Calculated properties

Formula	Space group	System	observed	Theory	Remark	Result
a-InGaZnO (In:Ga:Zn = 3:1:2)	-	In atom (bonded to 5 O and 1 H; to 6 O without the defect; 2.20 Å from the defect) at an O vacancy holding one H (charge +1; as H on metal; the missing O was bonded to 3 In; nearest metals In at 2.0 Å, In at 2.0 Å, In at 2.2 Å, Ga at 3.5 Å and Zn at 3.7 Å)	-	DFT-r2SCAN	such values missed their lab check, which had only other elements; a learned potential made the glass	quadrupole coupling C_Q of ¹¹⁵In -219 MHz; field-gradient asymmetry η 0.76
amorphous InGaZnO4 with 6.9 OH per nm²	-	reaction O-H* + O-AlEt2* → (O)2AlEt* + C2H6 (later ligand exchange; following O-H* + AlEt3 → O-AlEt2* + C2H6; the grafted Al is bonded to one O and one OH of the surface), 1.16 nm² cell	-	RPBE//r²SCAN+rVV10	not checked against measurements; one patch of a glass that a learned potential made	reaction energy (to the separated products, at the best site found) -0.83 eV
tantalum(310) slab	Im-3m	unreconstructed (110) vicinal	Ta (bcc, Im-3m): mean surface energy 2.8 J/m²	r²SCAN+rVV10 on rescaled PBEsol geometries	not checked against measurements	surface energy 2.98 J/m2
cleavage of the Ga–Sb bond by HF in water for the GaCl2(H2O)-SbH2 cluster model of GaSb	-	3 extra explicit H2O, [etchant] = 1 M, incoming ligand coordinates to the metal first	-	r²SCAN-D4/SMD//B3LYP-D4	this method missed its lab check; includes the metal's uptake of water; the metal may hold too few waters	Gibbs energy of the product complex relative to the separated reactants (25 °C) -8.3 kJ/mol
orthorhombic Hf0.5Zr0.5O2 between W(001) electrodes	-	O atom (bonded to 1 Zr at 1.90 Å and 1 W at 1.91 Å with an angle of 142°; 1.7 Å into the orthorhombic Hf0.5Zr0.5O2 from the electrode's outer plane that the polarization points away from) in a stack	-	LAK ΔSCF on r²SCAN geometries	atoms' shifts narrowly missed their lab check; one small model of the interface; the oxide's binding energies are probably too high	core-level O 1s binding energy (from the Fermi level, calibrated to one measured line) 530.81 eV
bare C54-TiSi2(001)	-	reaction Hf(NMe2)4 → Hf(NMe2)3* + NMe2* (Hf(NMe2)4 = tetrakis(dimethylamido)hafnium) at a full inhibitor layer of 3-hexyne (bound by hexyne → C6H9* + H*; 2.6 per nm²), 1.57 nm² cell	-	rev-vdW-DF2//r²SCAN+rVV10	not checked against measurements; the slab has a lower form	transition-state energy (relative to the separated reactants) 1.98 eV; activation barrier (from the adsorbed state) 2.52 eV; shift of the transition-state energy by the inhibitor (inhibited less uninhibited surface, each at its best site) 4.59 eV; reaction energy (from the separated reactants to the adsorbed products) 1.69 eV
non-crystalline In-Zn oxide of metal composition In:Zn = 2:1	-	O atom (bonded to 3 In and 1 Zn; 3.00 Å from the defect) at interstitial H (charge +1; as a hydroxyl; nearest metals Zn at 2.3 Å, In at 2.6 Å, In at 2.6 Å, Zn at 2.6 Å and In at 2.9 Å)	-	DFT-r2SCAN	such values missed their lab check; a learned potential made the glass	quadrupole coupling C_Q of ¹⁷O -2.73 MHz; field-gradient asymmetry η 0.66
CH4/Ru(0001), clean surface	-	molecular adsorbate, areal density 0.99 nm⁻²	-	RPA@PBEsol//r²SCAN+rVV10	this method missed its lab check	adsorption energy (negative if bound) -0.02 eV
amorphous HfO2 with 6.7 OH/nm²	-	trichloro(cyclopentadienyl)hafnium adsorbed on a full inhibitor layer of bis(dimethylamino)dimethylsilane (bound by SiMe2(NMe2)2 + H* → SiC4H12N* + C2H7N; 1.7 per nm²), surface cell area 1.19 nm²	-	transition-state theory on HSE06-D3(BJ)//r²SCAN+rVV10	not checked against measurements; one patch of a glass that a learned potential made; with estimated vibrations	log10 of the rate constant of molecular desorption in s⁻¹ (150 °C) 10.2; log10 of the rate constant of molecular desorption in s⁻¹ (250 °C) 11.7; log10 of the rate constant of molecular desorption in s⁻¹ (350 °C) 12.6
reaction CO* → C* + O* on Si-terminated TaSi2(10-12)	-	-	-	rev-vdW-DF2	not checked against measurements; the surface itself rearranges	reaction energy (each species adsorbed separately) -0.95 eV
SiO2 layer on Si0.75Ge0.25(001) strained to match silicon in-plane	-	Si dangling bond (backed by two Si and one Ge, a model of the Pb1 centre) near the interface, 1.0 Å into the Si0.75Ge0.25 from interface 1, total charge 0, reaction: Si• + H2O → Si-OH + H	-	RPBE + transition-state theory with a kT/h prefactor	one path at one site in one model; the released atom ends up bonded, not free; an end point may not be fully relaxed; not checked against measurements	log10 of the zero-point-corrected forward rate per second (at 125 °C) -10.0; log10 of the zero-point-corrected forward rate per second (at 400 °C) -0.4; log10 of the zero-point-corrected reverse rate per second (at 125 °C) -7.9; log10 of the zero-point-corrected reverse rate per second (at 400 °C) 0.8
Ni5Al3	Cmmm	off-center O on Ni's site, the 4h Ni site, with the a axis shorter than b	-	DFT-r2SCAN	not checked against measurements	formation energy relative to that of O's most stable site (extreme Ni-rich limit, where a native defect costs no energy) 0.00 eV; formation energy relative to that of O's most stable site (extreme Al-rich limit, where a native defect costs no energy) 0.00 eV; formation energy relative to that of O's most stable site (chemical potentials midway between their two extremes) 0.00 eV
monoclinic zirconia	P2_1/c	point defect Te(O), O site with 3 Zr ligands, mean bond length 2.09 Å, net spin moment 1 μB when the charge is +1 and 0 μB when it is 0	-	DFT-HSE06	it has rearranged away from the named sites; one charge is never the lowest (negative U); the host also self-traps holes; such values missed their lab check	emission width at 0 K (hole capture at charge 0) 0.45 eV
gaseous ReOF⁻	-	doublet, anion of: fluorooxorhenium	-	ωB97X-D3(BJ)	-	Hirshfeld charge on the Re atom -0.25 e; Hirshfeld charge on the O atom -0.42 e; Hirshfeld charge on the F atom -0.32 e; Hirshfeld spin population on the Re atom 1.04; Hirshfeld spin population on the O atom -0.04; Hirshfeld spin population on the F atom 0.00
reaction Rh(acac)(cod)(g) + 3/4 CH3OH(g) → Rh(s) + CH2CO(g) + 5 C2H4(g) + 7/4 CO(g)	-	acac: acetylacetonate, cod: 1,5-cyclooctadiene	-	optB88-vdW//rev-vdW-DF2	this method missed its lab check, putting depositions too far uphill	electronic reaction energy 5.77 eV; reaction free energy with each gas at 1 bar (200 °C) 0.22 eV; reaction free energy with each gas at 1 bar (300 °C) -0.81 eV; reaction free energy with each gas at 1 bar (400 °C) -1.83 eV
(0001) surface of β-Si3N4 with 6.0 NH2 nm⁻² and 6.0 NH nm⁻²	-	etch step (*N)2SiF2 + H(g) → (*N)SiHF2 + *N• (H• breaking the Si-N back bond, from the Si side; once the site has reacted with 1 HF; the site also has a dative bond to *NH2), 1.50 nm² supercell	-	RPBE//r²SCAN+rVV10	r2SCAN+rVV10 missed its lab check on barriers; a lower path may exist; semilocal DFT tends to lower or remove radicals' barriers	activation barrier (from the adsorbed state) 0.16 eV; transition-state energy (relative to the separated reactants) 0.26 eV; reverse barrier 0.12 eV; overall barrier (largest rise from any state to a later one) 0.26 eV